α-Al2O3(0001) hydroxylated to 15.3 bridging OH/nm², reaction O-H* + SiHMe(OEt)2 → O-SiHMe(OEt)* + EtOH (first ligand exchange), 1.37 nm² cell | rev-vdW-DF2//r2SCAN+rVV10 (remark: r2SCAN+rVV10 missed its lab check on barriers; a higher saddle may lie on the way) | activation barrier (from the adsorbed state) 0.93 eV | transition-state energy (relative to the separated reactants) 0.09 eV | reverse barrier (from the adsorbed products) 1.02 eV | overall barrier (largest rise from any state to a later one, desorption included) 0.93 eV
Ge(001)-(2×1):H, reaction SiHCl3(g) + H* → SiHCl2* + HCl(g) (exchange with a surface group; the two bonds swap partners) at a surface Ge atom, 2.56 nm² cell | r2SCAN+rVV10 (remark: not checked against measurements) | activation barrier (from the adsorbed state) 1.73 eV | transition-state energy (relative to the separated reactants) 1.42 eV | reverse barrier (from the adsorbed products) 1.19 eV | overall barrier (largest rise from any state to a later one, desorption included) 1.73 eV
H-terminated Si(100)-(2×1) with one H per dimer atom, reaction Si-H* + SiH2(NMe2)2 → Si-SiH2(NMe2)* + HNMe2 (ligand exchange on a hydrogen-ended surface), 1.18 nm² cell | HSE06-D3(BJ)//r2SCAN+rVV10 (remark: not checked against measurements; a higher saddle may lie on the way) | activation barrier (from the adsorbed state) 0.90 eV | transition-state energy (relative to the separated reactants) 0.26 eV | reverse barrier (from an intermediate) 0.37 eV
bare Ru(10-10), etch step HF(g) → F (on 1 Ru) + H (on 3 Ru) (HF breaking its H-F bond), 0.92 nm² cell | r2SCAN+rVV10 (remark: not checked against measurements; r2SCAN+rVV10's magnetism here may be an artefact) | activation barrier (from the adsorbed state) 0.31 eV | reverse barrier 0.98 eV